Calculated properties

compound	space group	theory	remark	enthalpy of mixing ΔH_mix from the F4̄3m end members MgScNi₄ and MgScCo₄ [meV atom⁻¹]
Ni₃CoScMg	R3m	DFT (LDA)	doubtful: it includes the strain energy of another functional's geometry	32.03
Ni₂Co₂ScMg	Imm2	DFT (LDA)	doubtful: it includes the strain energy of another functional's geometry	23.86